MoW2Si6 [C222, #21], ε_biax = +1.5% in the (001) plane by WC => strain energy 7.822 meV/atom, average in-plane stress (σ_xx + σ_yy)/2 (tensile > 0) 5.988 GPa
SnCuInAg [Pmn2_1, #31], applied [100]–[010] shear of +2.4% by CHGNet 0.3.0 (machine-learned potential) (remark: doubtful: it relaxed to a cell whose proportions differ from the given one's by over 8%) => strain energy 0.142 meV/atom, shear stress component 0.096 GPa
MgO [Pm-3n, #223], ε_biax = -2% in the (001) plane by rigid-ion Morse (force field) => strain energy 6.881 meV/atom, average in-plane stress (σ_xx + σ_yy)/2 (tensile > 0) -3.740 GPa
Ge3Si3N8 [Imm2, #44], ε_biax = +3% in the (001) plane by r2SCAN => strain energy 24.16 meV/atom, average in-plane stress (σ_xx + σ_yy)/2 (tensile > 0) 13.70 GPa
SnPbS2 [P4/mmm], +4.5% shear strain between [110] and [001] by revPBE => strain energy 3.385 meV/atom, shear stress component 0.897 GPa
Ni3Co3FeMn [R-3m, #166], ε_biax = +1.6% in the (0001) plane by MEAM (force field) => strain energy 5.959 meV/atom, average in-plane stress (σ_xx + σ_yy)/2 (tensile > 0) 5.132 GPa
coesite (SiO2), ε_biax = +2.25% in the (001) plane by BKS (force field) => strain energy 8.455 meV/atom, average in-plane stress (σ_xx + σ_yy)/2 (tensile > 0) 5.212 GPa
AlIn5P4As2 [P3m1, #156], ε_biax = -2% in the (0001) plane by r2SCAN => strain energy 9.713 meV/atom, average in-plane stress (σ_xx + σ_yy)/2 (tensile > 0) -3.112 GPa
2H-SiC [P6_3mc, #186], ε_biax = +0.75% in the (10-10) plane by PBEsol+D3(BJ) => strain energy 1.691 meV/atom, average in-plane stress (σ_xx + σ_yy)/2 (tensile > 0) 4.156 GPa
NbSi2C3 [P3m1, #156], (11-20)-plane biaxial strain: -3.6%, cell clamped out of plane by PET-OMat-S (machine-learned potential) => strain energy 49.23 meV/atom, average in-plane stress (σ_xx + σ_yy)/2 (tensile > 0) -20.03 GPa
cubic BaTiO3 [Pm-3m], -0.8% biaxial strain in the (001) plane by PBE => strain energy 1.971 meV/atom, average in-plane stress (σ_xx + σ_yy)/2 (tensile > 0) -2.606 GPa
Hg2Zn2S3Se [Pmm2, #25], -0.8% uniaxial deformation along [100] by Stillinger-Weber (force field) => strain energy 0.370 meV/atom, uniaxial stress (tension positive) -0.629 GPa
CuAu-type GaInAs2, +1% uniaxial deformation along [110] by PBE => strain energy 0.437 meV/atom, uniaxial stress (tension positive) 0.534 GPa
AlYO3 [R32, #155], -2% uniaxial deformation along [0001] by SCAN => strain energy 2.363 meV/atom, uniaxial stress (tension positive) -3.495 GPa
zinc-blende SnC [F-43m, #216], -1.6% uniaxial deformation along [110] by PBEsol+D3(BJ) => strain energy 3.143 meV/atom, uniaxial stress (tension positive) -3.876 GPa
Ti2ZrO6 [C2, #5], ε_biax = +0.75% in the (100) plane by rigid-ion Morse (force field) (remark: doubtful) => strain energy 0.617 meV/atom, average in-plane stress (σ_xx + σ_yy)/2 (tensile > 0) 0.603 GPa
Nb3Ga3N8 [Pm, #6], ε_biax = +1% in the (100) plane by PBE => strain energy 1.474 meV/atom, average in-plane stress (σ_xx + σ_yy)/2 (tensile > 0) 1.692 GPa
Nb4Zr2C3N3 [P3m1, #156], (10-10)-plane biaxial strain: +2.4%, cell clamped out of plane by SevenNet-0 (machine-learned potential) => strain energy 24.14 meV/atom, average in-plane stress (σ_xx + σ_yy)/2 (tensile > 0) 13.00 GPa
MgZnO2 [P4mm], +0.75% uniaxial strain along [001] by rigid-ion Morse (force field) => strain energy 0.388 meV/atom, uniaxial stress (tension positive) 1.755 GPa
Sr2TiSnO6 [I4/m], +1% uniaxial strain along [001] by SevenNet-l3i5 (machine-learned potential) => strain energy 0.826 meV/atom, uniaxial stress (tension positive) 2.013 GPa
Sr2HfTiO6 [Amm2], +3% shear strain between [001] and [100] by PBE => strain energy 2.944 meV/atom, shear stress component 2.349 GPa
Zn2MgO3 [P3m1, #156], ε_biax = -3% in the (10-10) plane by PBEsol => strain energy 11.91 meV/atom, average in-plane stress (σ_xx + σ_yy)/2 (tensile > 0) -5.072 GPa
SnPbSSe [Pmm2, #25], -4.5% uniaxial deformation along [001] by PBEsol => strain energy 7.894 meV/atom, uniaxial stress (tension positive) -2.068 GPa
GaAs, ε_biax = -1.5% in the (001) plane by GFN1-xTB (tight binding) => strain energy 2.899 meV/atom, average in-plane stress (σ_xx + σ_yy)/2 (tensile > 0) -1.330 GPa
Ga3AlN4 [Pm], -2.25% biaxial strain in the (001) plane by PET-MAD-S 1.6 (machine-learned potential) => strain energy 14.47 meV/atom, average in-plane stress (σ_xx + σ_yy)/2 (tensile > 0) -9.421 GPa
K2HgO2 [I4/mmm], -3% biaxial strain in the (110) plane, other dimensions held by PBE => strain energy 13.42 meV/atom, average in-plane stress (σ_xx + σ_yy)/2 (tensile > 0) -3.649 GPa
beta-pyrochlore Os2CsO6, ε = +3% along [001], all other strain components zero by SevenNet-0 (machine-learned potential) => strain energy 7.590 meV/atom, uniaxial stress (tension positive) 5.298 GPa
hcp Re [P6_3/mmc, #194], (11-20)-plane biaxial strain: +3%, cell clamped out of plane by EAM (force field) => strain energy 69.13 meV/atom, average in-plane stress (σ_xx + σ_yy)/2 (tensile > 0) 23.77 GPa
Ba3NAs [Pm-3m], -0.5% uniaxial strain along [111] by LDA => strain energy 0.139 meV/atom, uniaxial stress (tension positive) -0.299 GPa
ZrHf3O8 [Pmm2, #25], -1% uniaxial deformation along [001] by PET-MAD-S 1.6 (machine-learned potential) => strain energy 1.047 meV/atom, uniaxial stress (tension positive) -3.102 GPa
tetragonal ZrO2, ε_biax = +3% in the (110) plane by rigid-ion Morse (force field) (remark: doubtful) => strain energy 43.29 meV/atom, average in-plane stress (σ_xx + σ_yy)/2 (tensile > 0) 19.86 GPa
Al2GaInN4 [Pm, #6], -0.75% uniaxial deformation along [100] by PBEsol => strain energy 0.652 meV/atom, uniaxial stress (tension positive) -2.227 GPa